Computed values

| Formula | Case | Theory | Remark | ⁶⁷Zn quadrupole coupling constant (C_Q) [MHz] |
|---|---|---|---|---|
| a-InZnO (In:Zn = 1:3) | Zn atom (bonded to 4 O at 1.96 to 2.08 Å) (the lower in coupling of 2 such), no defects, quench #5 | r²SCAN with semicore states | such values missed their lab check; a learned potential made the glass | 18.5 |